First-principles data

With HISS, we obtain for low-density amorphous InGaZnO₄ (4.75 g/cm³) with one O atom replaced by N (at an O site originally bonded to Ga at 1.88 Å, Zn at 2.01 Å, In at 2.26 Å, In at 2.45 Å) (remark: a learned potential made the glass; not checked against measurements, and a related check on crystals missed; one site in one model) a charge-state transition level (+1/-1) under the CBM of 0.99 eV and a charge-state transition level (+1/-1) referenced to the VBM of 2.41 eV. Calculations on thermal ALD of RuSi on Ru/Si-terminated CsCl-type RuSi(110) from Ru(tmm)(CO)3, then SiHCl3, then H2 (doses: 10 Pa for 2 s then 100 Pa for 10 s then 100 Pa for 10 s, with 5 s purges, tmm: trimethylenemethane) with a mean-field microkinetic model on r2SCAN+rVV10//rev-vdW-DF2 (worse than guessing on published processes) (remark: this model missed its lab check; the model has no sink for the precursor's carbon, so any that stays limits growth; no sign that the precursor is stable; some by-products' volatility is assumed; a dose's limit may be the assumed depth at some temperatures) yield a T_max of the ALD window (temperature scan from 50 to 400 °C) of 400 °C. With optB88-vdW//rev-vdW-DF2, we obtain for breakdown of Al(CH₃)F₂ already adsorbed on Al/Ir-terminated IrAl(110) into AlF₂* and CH₃* (remark: the same calculation in rev-vdW-DF2 missed its lab check; an earlier saddle may be higher; only an estimate, as no saddle converged) an activation energy (Ea) relative to the adsorbed reactant state of 0.33 eV and an ETS − E(gas-phase reactant) of -1.81 eV. With HSE06 on r2SCAN+rVV10 geometries, we obtain for a free-standing (101) film of 6 cation layers cut from polar orthorhombic (Pca21) HfO2 (polar axis c, bare) (remark: not checked against measurements; it may have no barrier to the lower form; only metastable; the k-mesh can miss a band edge) an E_vac − E_CBM(bulk) at the positive polar face of 0.27 eV and an electron affinity E_vac − EC (bulk EC, surface with negative bound polarization charge) of 2.48 eV. Calculations on atomic Cl adsorbed on bare anatase TiO2(001) (coverage 0.78 per nm²) with ωB97M-V//r2SCAN+rVV10 (remark: not checked against measurements; the real surface's reconstruction is left out; a bond of the surface opens) yield an adsorption energy E_ads (negative = exothermic) of -1.37 eV and a ΔE_ads relative to ½ Cl₂(g) of -0.12 eV. Calculations on the P_C–Cl_C center in 4H-carborundum (4H polytype, charge -1, C1 symmetry, local vibrational mode: the highest of 2, in a phonon gap) with r2SCAN yield a mode kinetic energy fraction on the defect P of 0.45, a mode KE fraction on one Si (2.09 Å from defect P) of 0.18, a squared amplitude of the normalised mass-weighted eigenvector on a Si atom 2.12 Å from the defect P, larger of 2 such values of 0.08, a fraction of the mode's kinetic energy on a Si atom 2.12 Å from the defect's P atom (smaller fraction of 2 such atoms) of 0.04, a mode KE fraction on one Si (2.15 Å from defect P) of 0.03 and a vibration angle of the defect's P atom with respect to the c-axis of 64 deg. Calculations on one impact of a neutral 6.8 eV Xe atom on bare Pt(111) (incident at 30° from the normal, on a line that passes 1.18 Å from Pt at the top and 1.58 Å from Pt at the top, slab at 0 K, at the moment of the greatest force on the projectile) with r2SCAN (remark: not checked against measurements; one trajectory, not a mean) yield a potential energy with respect to the substrate at rest and the projectile at infinite separation of 3.50 eV. Calculations on O vacancy with added N near the amorphous Al₂O₃/amorphous SiO₂ interface (0.6 Å into the amorphous Al2O3 from interface 1) with HSE06 (remark: one site in one model; an unsure charge correction; this method missed its lab check) yield an Et − Ev (+2/+1), a-Al₂O₃ of 1.33 eV and an Et − Ev (+1/0), a-Al₂O₃ of 1.80 eV. With rev-vdW-DF2, we obtain for solid Hf(C9H27Si4)(NMe2)3 (C9H27Si4 has SMILES C[Si](C)(C)[Si-]([Si](C)(C)C)[Si](C)(C)C) (molecular crystal, space group R3c, 2 formula units per primitive cell) (remark: this method missed its lab check on differences between like compounds) a zero-point energy difference (gas − solid) of -3.1 kJ/mol. With scalar-relativistic r2SCAN, we obtain for an isolated pair of neutral C and Kr atoms (lowest electronic state found, classical scattering by the repulsive part of the potential, Kr striking C at rest, by laboratory energy) (remark: not checked against measurements) a nuclear stopping cross section at 798 eV of 451 eV Å², a nuclear stopping cross section at 2393 eV of 749 eV Å², a nuclear stopping cross section at 7977 eV of 1110 eV Å² and a nuclear stopping cross section at 23930 eV of 1400 eV Å². Calculations on an isolated pair of neutral Ge and Xe atoms (lowest electronic state found, relative to the separate atoms) with scalar-relativistic r2SCAN (remark: not checked against measurements) yield an interatomic potential energy U(r) at r = 0.3 Å of 10213.7 eV, an interatomic potential energy U(r) at r = 0.35 Å of 6918.9 eV, an interatomic potential energy U(r) at r = 0.4 Å of 4854.4 eV, an interatomic potential energy U(r) at r = 0.45 Å of 3414.7 eV, an interatomic potential energy U(r) at r = 0.5 Å of 2468.5 eV and an interatomic potential energy U(r) at r = 0.6 Å of 1394.6 eV. Calculations on the etch step (*N)3Si(NH2) + HF(g) + H2O(g) → (*N)2SiF(NH2) + *NH + H2O(g) (HF breaking the Si-N back bond, with H2O as the proton's relay) on NH₂/NH-terminated a-Si₃N₄ (4.3 NH₂ nm⁻², 4.3 NH nm⁻²) (at the Si that starts bonded to N at 1.72, N at 1.75, N at 1.77 and N at 1.77 Å, whose 1.77 Å bond breaks, 1.16 nm² cell) with transition-state theory on HSE06-D3(BJ)//r2SCAN+rVV10 with a ωB97M-V cluster correction (remark: r2SCAN+rVV10 missed its lab check on barriers; a lower path may exist; its edge-sharing tetrahedra may be unusually reactive; one patch of a glass that a learned potential made; one site of one small amorphous model; the surface is metastable, as it has a lower form) yield a log₁₀ of the surface reaction rate constant k (s⁻¹) from the adsorbed state at 25 °C of -15.2, a log₁₀ of the surface reaction rate constant k (s⁻¹) from the adsorbed state at 250 °C of -2.9 and a log₁₀ of the surface reaction rate constant k (s⁻¹) from the adsorbed state at 600 °C of 3.7. Calculations on the reactant complex of the gas-phase reaction MoO2Br2 + Si(OOH)(OSiH3)3 → MoO2(OOSi(OSiH3)3)Br + HBr (singlet; second reactant: a molecular model of a hydroperoxide; surface modeled: silica) with ωB97X-D3(BJ) yield a relative entropy at 298 K and 1 bar (vs. separated reactants) of -201.9 J/(mol K), an internuclear distance R(Mo–O) of the additional bond between the two reactant fragments of 2.53 Å, a Mayer bond order of the extra molybdenum–oxygen bond connecting the two reactant fragments of 0.15 and a total Hirshfeld charge of the reactant 1 fragment of 0.03 e. Calculations on 1T-SnS₂ (monolayer, free-standing), defect: Hf adatom with dielectric-dependent range-separated hybrid r2SCAN (remark: such values missed their lab check) yield a charge-state transition level (+2/+1) referenced to the VBM of 1.90 eV, a charge-state transition level (+2/+1) under the CBM of 1.68 eV, a CTL (+2/+1) w.r.t. vacuum of -6.12 eV, a charge-state transition level (-1/-2) referenced to the VBM of 2.91 eV, a charge-state transition level (-1/-2) under the CBM of 0.67 eV and a CTL (-1/-2) w.r.t. vacuum of -5.11 eV. Calculations on the gas-phase dissociation RhCl2 → RhCl + Cl with r2SCAN-D4//ωB97X-D3(BJ) (remark: not checked against measurements) yield a D_0 of 3.48 eV. With r2SCAN, we obtain for an O atom (bonded to 1 Ga and 2 Zn; 3.03 Å from the defect) at an O vacancy holding one H (charge +1; as H on metal; the missing O was bonded to 1 Ga and 3 Zn; nearest metals Zn at 1.7 Å, Zn at 1.9 Å, Zn at 2.2 Å, Ga at 2.9 Å and Zn at 2.9 Å) in amorphous indium gallium zinc oxide with an atomic ratio of In:Ga:Zn = 1:3:6 (remark: such values missed their lab check; a learned potential made the glass) a ¹⁷O quadrupole coupling C_Q (eQV_zz/h) of 5.59 MHz and a quadrupolar asymmetry parameter ηQ of 0.08. Calculations on the gas-phase reaction Sc(mmp)3 → Sc(mmp)2 + mmp (mmp: 1-methoxy-2-methyl-2-propoxo) with r2SCAN-D4//PBE0-D3(BJ) (remark: not checked against measurements) yield a bond dissociation energy at 298 K (as an enthalpy) of 511.6 kJ/mol. Calculations on the reaction Ru(dmbd)(CO)3 → Ru(dmbd)(CO)2* + CO* (Ru(dmbd)(CO)3 = tricarbonyl(2,3-dimethylbutadiene)ruthenium) at a full inhibitor layer of butylphosphonic acid (bound by BuPO3H2 → PC4H10O3* + ½ H2; 5.6 per nm²), less one molecule per cell, on clean TiN (100) facet (1.78 nm² cell) with rev-vdW-DF2//r2SCAN+rVV10 (remark: not checked against measurements; from a constrained structure, not a true saddle; its electronic state is in doubt) yield an activation energy Ea referenced to the adsorbed state of 4.89 eV. Calculations on the etch step *Ir + *F → IrF(g) (the Ir is an adatom, and takes F from the terrace) on Ir(111) with 1.0 F/nm² on the terrace (1.02 nm² cell) with rev-vdW-DF2//r2SCAN+rVV10 (remark: not checked against measurements; another form of the site takes a further ligand with no barrier; its electronic state is in doubt; the open-shell product is less sure; the saddle may be that of another motion) yield a maximum energy climb along the path through desorption, from any state to a later one of 4.98 eV. Calculations on gaseous ZrCl2(OMe)2 (name: dichlorodimethoxozirconium) with ωB97M-V//ωB97X-D3(BJ) yield an E(cation//cation) − E(cation//neutral) of -0.71 eV. With r2SCAN, we obtain for tetragonal ZrO₂:Lu,Nb (P42/nmc, 12.5% Lu and 12.5% Nb relative to all cations) (stress-free, one quasi-random Zr24Lu4Nb4O64 cell) (remark: not checked against measurements) a calculated band gap Eg (counting any defect levels) of 3.60 eV. Calculations on a Zn atom (bonded to 4 O at 1.95 to 2.13 Å) in amorphous In-Zn oxide (In:Zn = 5:1) (defect-free, quenched sample 1) with r2SCAN (remark: such values missed their lab check; a learned potential made the glass) yield an electric quadrupole interaction constant C_Q(⁶⁷Zn) of 20.0 MHz and a quadrupolar asymmetry parameter ηQ of 0.83. Calculations on Al(CH₃)F* → AlF* + CH₃* on Al-terminated Al₃Ti(110) with rev-vdW-DF2 yield a transition-state Al–C bond length for the bond being broken of 2.66 Å, a magnitude of the imaginary frequency at the transition state in the rigid-slab approximation of 38 cm⁻¹, a Bader charge on the adsorbate in the transition state (net) of -0.85 e and a ΔE_ZPE‡ for the forward reaction of -0.01 eV. With TASK, we obtain for a missing O atom near the interface of noncrystalline SiO₂ with the β-Ga₂O₃(2̄01) surface (1.4 Å into the amorphous SiO2 from interface 1, at a site bonded to 2 Si) (remark: one site in one model; a metastable level in HSE06; the same calculation in HSE06 missed its lab check) a (+1/0) defect level above EV of β-Ga₂O₃ of 2.17 eV. With HSE06 (relaxed in HSE06), we obtain for N on O's site in amorphous In-Ga-Zn oxide (In:Ga:Zn = 2:2:1) (at an O site originally bonded to Ga at 1.86 Å, In at 2.09 Å, In at 2.23 Å) (remark: a learned potential made the glass; not checked against measurements, and a related check on crystals missed; one site in one model; includes a lasting rearrangement of the glass) a charge-state transition level (+1/0) under the CBM of 1.12 eV, a charge-state transition level (+1/-1) referenced to the VBM of 1.83 eV and a charge-state transition level (+1/0) referenced to the VBM of 1.67 eV. With r2SCAN+rVV10, we obtain for monoclinic (P21/c) Hf0.5Zr0.5O2 with Sr on 3.12% of the cation sites and compensating vacancies on 1.56% of the O sites (clamped to the polar phase's (001) plane at 0% biaxial strain, in its own lowest orientation, one quasi-random Zr16Hf15SrO63 cell) an average Born effective charge of Sr of 2.67 e, an average Born effective charge of Hf of 5.16 e, an average Born effective charge of Zr of 5.23 e and an average Born effective charge of O of -2.60 e. With RPBE, we obtain for Zn substituting for Ru at the Σ5 (310)[001] symmetric tilt grain boundary in RuAl with the CsCl structure (one solute atom per 0.84 nm²) (remark: not checked against measurements) an effect of solute on work of separation, per solute atom, Rice-Wang (positive = cohesion-enhancing, negative = embrittling), ground-state solute site on either fracture surface of -1.08 eV. With r2SCAN ΔSCF on r2SCAN+rVV10 geometries, we obtain for an N atom (in C10H24N3W; bonded to 2 C and W) of reacted W(NtBu)2(NMe2)2 (split into C10H24N3W (on Ru) and C2H6N (on Ru)) on bare Ru(0001) (coverage 0.63 per nm²) (remark: not checked against measurements; other products may be lower) a core-level N 1s binding-energy shift (relative to N bonded to 2 C and W in gaseous W(NtBu)2(NMe2)2, after adding the adsorbate-free surface's work function) of -0.10 eV, an initial-state part of the N 1s shift (relative to N bonded to 2 C and W in gaseous W(NtBu)2(NMe2)2, after adding the adsorbate-free surface's work function) of 1.84 eV and a final-state (screening) part of the N 1s shift (relative to N bonded to 2 C and W in gaseous W(NtBu)2(NMe2)2, after adding the adsorbate-free surface's work function) of -1.94 eV. Calculations on gaseous Mg(SH) (name: (sulfanyl)magnesium) with ωB97X-D3(BJ) yield a harmonic frequency ω_1 (of 3 modes, lowest first) of 430 cm⁻¹, a harmonic frequency ω_2 (of 3 modes, lowest first) of 499 cm⁻¹ and a harmonic frequency ω_3 (of 3 modes, lowest first) of 2733 cm⁻¹. Calculations on the recoil ejection of SiCl from the surface of initially bare Si(100), with buckled dimers (p(2×2)), then modified (added HCl: 0.8 per nm²) (kick along the outward normal to the group SiCl as a whole, which has 3 Si-Si bonds to the surface and whose Si lies 1.94 Å below the highest atom, 1.18 nm² cell at 0 K) with r2SCAN (remark: Bader's method divides the host's own bonds unreliably) yield a pre-kick Bader charge of the kicked Si of 0.60 e and a mean Bader charge ⟨q_Si⟩ of its bonding partners before the recoil of 0.28 e. Calculations on the vapor-phase conversion of ZrCl₄ and AlI₃ into ZrCl₃I and AlClI₂ by exchange of ligands with collision-limit rate theory on ωB97M-V//ωB97X-D3(BJ) (remark: not checked against measurements; no saddle was found, and the real rate may be far lower) yield a decadic logarithm of an upper limit on the reaction rate constant in cm³ per molecule per second at 100 °C in the high-pressure limit of -9.9, a decadic logarithm of an upper limit on the reaction rate constant in cm³ per molecule per second at 200 °C in the high-pressure limit of -9.8, a decadic logarithm of an upper limit on the reaction rate constant in cm³ per molecule per second at 300 °C in the high-pressure limit of -9.7 and a decadic logarithm of an upper limit on the reaction rate constant in cm³ per molecule per second at 400 °C in the high-pressure limit of -9.7. Calculations on the 180° domain wall on (010) in polar orthorhombic (Pca21) ZrO2 (with the tetragonal pattern reversed and the polar layers in register, which is locally Pbca, strained across the polar axis by +3% along a and 0% along b) with r2SCAN+rVV10 (remark: not checked against measurements) yield a calculated band gap Eg (of a single domain, on the supercell's k-mesh) of 4.37 eV, a calculated band gap Eg (with the walls, on the supercell's k-mesh) of 4.28 eV, a valence band edge relative to the single-domain value of 0.00 eV and a conduction band edge energy referenced to the single-domain conduction band edge of -0.10 eV.